LDA gives a two-dimensional (2D) nanosheet of PdTaVS₆ a net magnetic moment μ of 0.19 μB per atom.
PBE+D3(BJ) predicts that W2MoReSe8 (P3m1) (+2% uniaxial strain along [1-100], other dimensions held) has a net magnetic moment μ of 0.04 μB per atom.
PBEsol gives rhombohedral NiAg (R-3m) a net magnetic moment μ of 0.10 μB per atom.
PBE predicts that orthorhombic CoCu (Cmmm) (P = 10 GPa) has a net magnetic moment μ of 0.79 μB per atom.
revPBE predicts that tetragonal CaCo₂Ge₂ (I4/mmm) (lattice fixed to that of CaPd₂Ge₂) has a net magnetic moment μ of 0.21 μB per atom.
r2SCAN+rVV10 gives rhombohedral CoAg₂Al (R-3m) a net magnetic moment μ of 0.46 μB per atom.
PBE+U gives Mn6O7F5 (Cm) a net magnetic moment μ of 1.28 μB per atom.
PBEsol gives rhombohedral Ta₄OsFe₂Ir (R-3m) (-3.6% uniaxial strain parallel to [0001]) a net magnetic moment μ of 0.44 μB per atom.
PBE predicts that SrFe3Si2 (Imma) has a net magnetic moment μ of 0.66 μB per atom.
r²SCAN gives orthorhombic Co₂NiCu (Imm2) (shear strain of +3.6% between the [100] and [010] directions) a net magnetic moment μ of 1.06 μB per atom.
PBEsol predicts that cubic Cs₂CuF₆ (Fm-3m) (-3% uniaxial strain parallel to [111]) has a net magnetic moment μ of 0.11 μB per atom.
PBEsol predicts that Sr2ZrRuO6 (I4/m) (+1.5% biaxial strain in the (001) plane) has a net magnetic moment μ of 0.20 μB per atom.
WC gives Cr2SSe (P3m1) (on the lattice of Mn2SSe) a net magnetic moment μ of 2.00 μB per atom.
PBE predicts that rhombohedral La₂HfCo₁₆ (R3m) has a net magnetic moment μ of 1.09 μB per atom.
r²SCAN gives tetragonal Ba₅Fe₂RuO₁₀ (I4/mmm) a net magnetic moment μ of 0.12 μB per atom.
PBEsol gives hexagonal MnBi (P6₃/mmc) (magnetic ordering: ferromagnetic) a net magnetic moment μ of 1.75 μB per atom. Experiment gives MnBi (low-temperature phase (LTP), P63/mmc) a saturation moment per atom of 1.9 μB (low temperature, approximate, magnetometer).